DFT results

Compound & Space group & System & measured & Method & Remark & Result \\
\hline
Hf1 O4 Ti1 & Pmc2_1 & - & - & MACE-MPA-0 (machine-learned potential) & doubtful & volume 19.1 Å³ per atom \\
fcc Ca & - & - & - & r2SCAN & - & density of states within about 0.4 eV of the Fermi level 1.021 states/eV per atom; Drude plasma energy (mean over directions) 4.582 eV; resistivity times mean free path, ρλ (mean over directions) 12.35 10⁻¹⁶ Ω m² \\
Al2 Ga4 N3 P3 & P3m1 & - & - & PET-OMat-S (machine-learned potential) & - & bulk modulus 106 GPa \\
C3 Hf2 Ti1 & I4/mmm & - & - & r2SCAN+D3(BJ) & - & density of states within about 0.4 eV of the Fermi level 0.129 states/eV per atom \\
Cl1 N1 Ti2(11-20) & P-6m2 & 7.5 Å film & - & PBE & - & density of states within about 0.2 eV of the Fermi level 0.804 states/eV per atom \\
alpha-Ga2O3(10-11) & - & 6.3 Å film & Ga2O3 (β): electron affinity = 4 eV (bulk) & PBE+D3 & - & electron affinity 5.21 eV \\
Cs2 Pt3 S2 Se2(110) & Fmm2 & 11.2 Å film & - & PBE & - & calculated band gap 0.00 eV \\
NaCl-type CsI(001) & - & 11.7 Å film & bulk CsI (B2 (CsCl-type), Pm-3m): band gap = 6.3 eV & HSE06+D3(BJ) & - & calculated band gap 4.82 eV \\